Calculated properties

- hexagonal gallium(III) nitride, cadmium atom occupying a gallium lattice site neighboring a magnesium atom occupying a gallium lattice site, charge -1, spin 1/2, about Cs symmetry, nucleus: N with 2 Ga at 1.91 Å, 1 Mg at 2.05 Å and 1 Cd at 2.25 Å, with the most spin: DD-PBE0 on HSE06 geometries isotropic ¹⁴N hyperfine coupling a 17.2 MHz, axial ¹⁴N hyperfine coupling b (A∥ = a + 2b) 29.0 MHz, quadrupole coupling eQVzz/h of ¹⁴N 4.61 MHz, net spin on the atom (in its Voronoi cell) 0.609 electrons
- wurtzite AlN in P63mc, Ca on Al's site next to Mg on Al's site, charge 0, spin 1, about Cs symmetry, nucleus: N with 2 Al at 1.87 Å, 1 Mg at 2.06 Å and 1 Ca at 2.25 Å, 3.77 Å from the atom with the most spin: DFT-HSE06 (remark: the ground state is unsure) isotropic ¹⁴N hyperfine coupling a 9.93 MHz, axial ¹⁴N hyperfine coupling b (A∥ = a + 2b) 17.4 MHz, quadrupole coupling eQVzz/h of ¹⁴N 5.63 MHz, field-gradient asymmetry η 0.19, net spin on the atom (in its Voronoi cell) 0.747 electrons, net s spin on the atom (in its PAW sphere) 0.017 electrons